[r2SCAN meta-GGA] Ag1 Nb1 S3 (space group R3̄, no. 148), ordered R3 structure with 38% unlike-atom pairs: cell volume per atom = 20.8 Å3/atom